Calculated properties

(2×1)-reconstructed Si0.5Ge0.5(100) surface with each dimer atom terminated by one chlorine atom, etch step (*Ge)2(*GeCl)SiCl + HCl(g) → (*Ge)2SiCl2 + *GeHCl (HCl breaking the Si-Ge dimer bond), at the Si that starts bonded to Cl at 2.04, Ge at 2.38, Ge at 2.39 and Ge at 2.46 Å, whose 2.46 Å bond breaks, 1.22 nm² cell
functional: rev-vdW-DF2//r2SCAN+rVV10
remark: not checked against measurements; one random arrangement of the alloy
adsorption energy of the pre-reaction complex (negative if exothermic): -0.16 eV
reaction energy from separated reactants to product: -0.08 eV

(110)-oriented silicon in which every top surface atom carries one H atom, etch step (*Si)(*SiH)SiF2 + HCl(g) → (*SiH)SiClF2 + *SiH (HCl breaking the Si-Si back bond; once the site has reacted with 1 HF), 1.25 nm² cell
functional: r2SCAN+rVV10
remark: not checked against measurements
adsorption energy of the pre-reaction complex (negative if exothermic): -0.24 eV
reaction energy from separated reactants to product: -1.49 eV

fluorinated m-HfO2(-111), F areal density 18.3 × 10¹⁴ cm⁻², ligand transfer F* + AlH(CH3)2 → H* + AlF(CH3)2, which hands H to a top Hf atom (originally bonded to 5 F and 3 O), 1.31 nm² cell
functional: rev-vdW-DF2//r2SCAN+rVV10
remark: not checked against measurements; the starting site has a lower form; the surface is metastable, as it has a lower form
adsorption energy of the unreacted molecule (negative = exothermic): -1.50 eV

clean a-InGaZnO4 surface, etch step Br2(g) → Br (on 1 In and 1 Zn) + Br (on 1 O) (Br2 breaking its Br-Br bond), 1.16 nm² cell
functional: r2SCAN+rVV10
remark: not checked against measurements; one patch of a glass that a learned potential made
adsorption energy of the pre-reaction complex (negative if exothermic): -1.48 eV
reaction energy from separated reactants to product: -1.20 eV